monoclinic In₂S₅ [Cc], neutral vacant S site (site 3 of 5), 28-atom cell
functional: r²SCAN
mean outward shift of the defect site's first shell of neighbours: -1.400 Å
largest shift of a host atom: 1.420 Å

L12 Ni3Sn [Pm-3m], Y substituting for Sn, 1 in 8
functional: r²SCAN+SOC
substitution energy: 0.05 eV

Ca5Bi3 [P63/mcm]
functional: LDA
density of states within about 0.4 eV of the Fermi level: 0.333 states/eV per atom

Ba3Sr [C2/m], (100) surface, 12.2 Å film
functional: vdW-DF
work function: 0.53 eV

tetragonal niobyl arsenate [P4/n], Hf on the Nb site, 1 in 4
functional: LDA
remark: doubtful: differences from other cells or methods may come from unequal k-meshes, smearings or other settings
largest spin moment on one atom: 0.350 μB

trigonal RbHgTlCl₆ [P312], neutral Li at an interstitial site, 27-atom cell, from the pure elements
functional: GGA-PBEsol
defect formation energy: -2.21 eV

monoclinic SrPb₂Ti₃O₉ [Pm], Nb on the Ti site (site 2 of 3), 1 in 6
functional: PET-OMAD-S (machine-learned potential)
substitution energy: 1.42 eV

cubic Fr₂AgInCl₆ [Fm-3m], neutral vacant In site, 40-atom cell, from the pure elements
functional: GGA-PBEsol
defect formation energy: 4.48 eV